Calculated properties

According to PBEsol on HSE06 geometries, interstitial Rh in diamond cubic Si (space group Fd-3m) (charge 0, spin 1/2, about C2v symmetry, nucleus: Si with 4 Si at 2.36 to 2.39 Å and 1 Rh at 2.73 Å, 2.73 Å from the atom with the most spin, mean of 4 alike) (remark: not a gapped ground state in this method; sensitive to the k-mesh) has a Voronoi atomic spin population ρ of 0.022 electrons.
According to DD-PBE0 on HSE06 geometries, lithium in an interstitial position in monoclinic hafnia (space group P21/c, no. 14) (charge 0, spin 1/2, about C1 symmetry, nucleus: Hf with 7 O at 2.07 to 2.25 Å, 3.22 Å from the atom with the most spin) (remark: this charge is never the stable one) has a Voronoi atomic spin population ρ of 0.155 electrons.
According to PBEsol on HSE06 geometries, an iron substitutional on tin in cassiterite (stannic oxide) (charge +1, spin 3/2, about D2h symmetry, nucleus: Sn with 6 O at 2.05 to 2.12 Å, 3.69 Å from the atom with the most spin, mean of 4 alike) (remark: the ground state is unsure) has a Voronoi atomic spin population ρ of 0.000 electrons.
According to r2SCAN on HSE06 geometries, a defect pair of a carbon vacancy and a phosphorus substitutional on carbon in 4H-silicon carbide (4H polytype, charge +2, spin 1/2, on the quasi-cubic site of C and the quasi-cubic site of C, about C1 symmetry, nucleus: Si with 2 C at 1.87 Å, 1 P at 2.21 Å and 1 Si at 2.63 Å, 3.23 Å from the atom with the most spin) has a Voronoi atomic spin population ρ of 0.128 electrons.
At the DD-PBE0 on HSE06 geometries level, a defect pair of a phosphorus substitutional on silicon and a boron substitutional on silicon in β-silicon nitride (space group P63/m, no. 176) (charge +1, spin 1/2, about C1 symmetry, nucleus: P with 4 N at 1.65 to 1.67 Å, part of the defect, 4.1 Å from the atom with the most spin) shows a Voronoi atomic spin population ρ of 0.000 electrons.
According to r2SCAN on HSE06 geometries, a defect pair of copper in an interstitial position and a carbon substitutional on oxygen in α-quartz silicon dioxide (charge +1, spin 1, about C1 symmetry, nucleus: Si with 3 O at 1.61 to 1.62 Å and 1 C at 1.79 Å, 1.79 Å from the atom with the most spin) (remark: the ground state is unsure) has a Voronoi atomic spin population ρ of 0.027 electrons.
At the PBEsol on HSE06 geometries level, a defect pair of oxygen in an interstitial position and a lattice vacancy in germanium-I (at the measured lattice, charge -1, spin 1/2, about Cs symmetry, nucleus: Ge with 4 Ge at 2.47 to 2.55 Å, 2.55 Å from the atom with the most spin) (remark: probably depends on the cell's size; sensitive to the k-mesh) shows a Voronoi atomic spin population ρ of 0.035 electrons.
According to r2SCAN on HSE06 geometries, a silicon vacancy in zinc-blende Si0.5Ge0.5 (an ordered alloy, charge -2, spin 1, about C3v symmetry, nucleus: Si with 4 Ge at 2.40 to 2.41 Å, 2.41 Å from the atom with the most spin, mean of 3 alike) (remark: the ground state is unsure) has a Voronoi atomic spin population ρ of 0.026 electrons.